First-principles data

LAK on r2SCAN geometries gives an O atom (bonded to 1 In and 2 Ga; 3.66 Å from the defect) at an O vacancy (charge 0; the missing O was bonded to 3 In; nearest metals In at 1.8 Å, In at 2.0 Å, In at 2.0 Å, Ga at 3.2 Å and In at 3.6 Å) in amorphous In-Ga-O with In:Ga = 1:1 (remark: such values missed their lab check; a learned potential made the glass) a ¹⁷O quadrupolar coupling constant C_Q of 4.29 MHz.

r2SCAN with semicore states gives an O atom (bonded to 2 Ga and 1 Zn at 1.87 to 1.93 Å) in low-density amorphous structure of InGaZnO$_{4}$ at 5.53 grams per cubic centimetre (non-defective cell, melt-quench realization 7) (remark: such values missed their lab check; a learned potential made the glass) a ¹⁷O quadrupolar coupling constant C_Q of 4.86 MHz.

HSE06 on r2SCAN geometries predicts that an O atom (bonded to 1 In and 1 Ga; to 1 In and 2 Ga without the defect; 1.69 Å from the defect) at an O vacancy holding two H (charge +2; as one H on metal and a hydroxyl; the missing O was bonded to 2 Ga and 1 Zn; nearest metals Ga at 1.8 Å, Ga at 1.9 Å, Zn at 2.1 Å, Ga at 2.5 Å and Ga at 3.7 Å) in amorphous In-Ga-Zn oxide (In:Ga:Zn = 2:1:1) (remark: such values missed their lab check; a learned potential made the glass) has a ¹⁷O quadrupolar coupling constant C_Q of -4.92 MHz.

HSE06 on r2SCAN geometries gives an O atom (bonded to 2 In and 1 Ga; 3.84 Å from the defect) at interstitial H (charge -1; as a hydroxyl; nearest metals Ga at 2.4 Å, Zn at 2.4 Å, Ga at 2.6 Å, In at 2.8 Å and Zn at 2.9 Å) in amorphous indium gallium zinc oxide with an atomic ratio of In:Ga:Zn = 2:2:1 (remark: such values missed their lab check; a learned potential made the glass; it may ionize in a larger cell; metals trap two of the electrons, and in HSE06 such forms are almost never as stable as charge +1) a ¹⁷O quadrupolar coupling constant C_Q of 5.56 MHz.

r2SCAN predicts that an O atom (bonded to 2 In and 2 Ga at 1.91 to 2.28 Å) in amorphous In-Ga oxide (In:Ga = 1:2) (defect-free, quenched sample 2) (remark: such values missed their lab check; a learned potential made the glass) has a ¹⁷O quadrupolar coupling constant C_Q of 2.34 MHz and a quadrupolar asymmetry parameter η$_{Q}$ of 0.41.

r2SCAN predicts that an O atom (bonded to 3 In; to 4 In without the defect; 3.34 Å from the defect) at interstitial H (charge -1; as H on metal; nearest metals In at 1.8 Å, In at 1.8 Å, In at 3.2 Å, In at 3.3 Å and In at 3.5 Å) in amorphous indium gallium zinc oxide with an atomic ratio of In:Ga:Zn = 10:1:1 (remark: such values missed their lab check; a learned potential made the glass; usually not the lowest form at this charge; includes a lasting rearrangement of the glass) has a ¹⁷O quadrupolar coupling constant C_Q of 3.50 MHz and a quadrupolar asymmetry parameter η$_{Q}$ of 0.76.

HSE06 on r2SCAN geometries gives an O atom (bonded to 2 In and 1 Ga; to 3 In and 1 Ga without the defect; 2.64 Å from the defect) at interstitial H (charge -1; as H on metal; nearest metals In at 1.9 Å, In at 2.0 Å, Ga at 2.8 Å, In at 3.0 Å and In at 3.1 Å) in amorphous indium gallium zinc oxide with an atomic ratio of In:Ga:Zn = 4:1:1 (remark: such values missed their lab check; a learned potential made the glass; usually not the lowest form at this charge) a ¹⁷O quadrupolar coupling constant C_Q of 4.56 MHz.

LAK on r2SCAN geometries gives an O atom (bonded to 1 Ga and 2 Zn; 3.24 Å from the defect) at an O vacancy holding one H (charge +1; as H on metal; the missing O was bonded to 2 Ga and 2 Zn; nearest metals Ga at 1.7 Å, Zn at 2.5 Å, Zn at 2.7 Å, Zn at 3.4 Å and Ga at 3.6 Å) in amorphous Ga-Zn-O with Ga:Zn = 1:2 (remark: such values missed their lab check; a learned potential made the glass; includes a lasting rearrangement of the glass) a ¹⁷O quadrupolar coupling constant C_Q of 2.63 MHz.